Calculated properties

According to r2SCAN, Ga8Ta7VF48 [P1] has a bulk elastic modulus of 8 GPa. At the r2SCAN level, Zr3CoN [Cmcm] shows a bulk elastic modulus of 159 GPa. At the r2SCAN level, Mg<sub>3</sub>Te<sub>4</sub>Zn [#31] shows a mass density of 4.14 g/cm3, a formation energy with respect to competing phases of 12 meV per atom and an atomization energy per atom of 2.89 eV/atom. According to G0W0 with spin-orbit coupling, CaLa2Te4 [I-42d] has a theoretical band-gap energy of 1.97 eV. According to the RPA on formation and cohesion (on r²SCAN's orbitals), Hf5TiC5 [C2/m] (remark: from hcp Ti) has a formation energy E<sub>f</sub> at the RPA level of -0.90 eV/atom. According to r2SCAN, the (111) MgPt<sub>2</sub>Ti surface [#225] has a WF of 3.94 eV. According to r2SCAN, K<sub>4</sub>O<sub>4</sub>Re [#12] has a formation energy of -1.61 eV/atom. According to r2SCAN, Mn<sub>2</sub>O<sub>6</sub>Sr<sub>3</sub> [#139] has a bulk elastic modulus of 129 GPa. According to HSE06, Cd2Al2S5 [R3m] has a theoretical minimum direct band gap of 2.36 eV. At the r2SCAN level, Lu<sub>2</sub>Mo<sub>4</sub>O<sub>15</sub> [#14] shows a formation energy of -2.58 eV/atom. At the HSEsol level, BaMg8Cd23Se32 [P-42m] shows a net magnetization of 0.00 μB per atom. At the r2SCAN level, Al<sub>5</sub>Mn<sub>3</sub> [#123] shows a shear modulus G of 61 GPa and a Young's modulus of 155 GPa. According to r²SCAN+rVV10, Ag<sub>2</sub>BiKS<sub>3</sub> [#2] has a mass density of 5.39 g/cm3, a formation energy with respect to competing phases of 58 meV per atom and an atomization energy per atom of 3.24 eV/atom. At the the study of a defect in DD-RSH-CAM (with r²SCAN's lattice and size correction) level, Al on the Si site (AlSi) in Ca<sub>3</sub>O<sub>7</sub>Si<sub>2</sub> [#14] shows a donor level below the CBM (DD-RSH-CAM) of 5.75 eV, an E<sub>A</sub> − E<sub>VBM</sub> of the defect (DD-RSH-CAM) of 3.11 eV and a DD-RSH-CAM energy separation between the deepest defect level and the nearer of the VBM and CBM of 3.11 eV. According to r²SCAN+rVV10, the (33-1) surface of Tl3GdBr6 [C2] has a γ<sub>surf</sub> of 0.20 J m-2. At the r²SCAN+U level, the (20-1) Ba<sub>2</sub>Ga<sub>2</sub>O<sub>13</sub>Ti<sub>4</sub> surface [#12] shows an adsorption energy of H<sub>2</sub>O at a cation site of -1.19 eV, an adsorption energy of NH<sub>3</sub> at a cation site of -1.41 eV and a ΔΔE_ads(H<sub>2</sub>O − NH<sub>3</sub>) at a metal/metalloid ion site of 0.22 eV. At the RPBE level, Pd<sub>4</sub>SiZn [#62] (remark: on (114)) shows an EDL capacitance calculated with the RPBE functional of 15.9 μF/cm² and an E<sub>pzc</sub> from RPBE of -0.07 V. According to r²SCAN+rVV10, CuRuTb [#74] has a shear modulus G of 49 GPa and a Young's modulus of 133 GPa. According to revTPSS, TbTi₂Ga₄ [I4/mmm] has a mass density of 7.35 g/cm3 and a DOS at E<sub>F</sub> of 0.84 per eV per atom. According to HSE06, AgGaHg<sub>2</sub>Se<sub>4</sub> [#121] has a theoretical band-gap energy of 0.55 eV. At the r²SCAN+U level, ZnScMo3O8 [Cc] shows a bulk elastic modulus of 148 GPa. According to a search for surface states (r²SCAN), GaO<sub>9</sub>Ta<sub>3</sub> [#15] has a theoretical extent of unoccupied surface states into the band gap of 0.01 eV, a theoretical energy by which filled surface states extend into the bandgap of 0.49 eV and a theoretical portion of the bandgap spanned by surface states of 0.51 eV. According to HSE06, As<sub>4</sub>CdMgSi<sub>2</sub> [#82] has a theoretical minimum direct band gap of 1.90 eV and a theoretical band gap in the presence of spin-orbit coupling of 1.83 eV. At the r2SCAN level, a B interstitial (B<sub>i</sub>) in B<sub>2</sub>Fe<sub>5</sub>Ge [#140] shows an interstitial boron binding energy of -1.50 eV, a relaxation volume Ω<sub>rel</sub> of an interstitial boron atom of 5.4 Å^3 and a change in total magnetization of the cell upon insertion of one B atom of -1.12 μ_B.